HSE06 run on V_N–H complex near the Si₃N₄/polar GaN interface, 3.9 Å into the GaN from interface 1, the Ga face, (0001), of GaN against Si3N4 (remark: one site in one model; the passivant doesn't stay bonded at the defect; not checked against measurements) finished: passivation energy ΔE_pass w.r.t. molecular H₂ at EF − E_VBM = Eg/2 in GaN (< 0 if exothermic) = 0.13 eV
r2SCAN run on N on C's site with added H near the interface of SiO2 on the polar faces of 4H-SiC, 3.9 Å into the 4H-SiC from interface 1, the Si face, (0001), of 4H-SiC against SiO2 (remark: one site in one model; the passivant doesn't stay bonded at the defect; not checked against measurements) finished: ΔE_pass (molecular H₂ reference, EF at 4H-SiC midgap, negative if exothermic) = 1.53 eV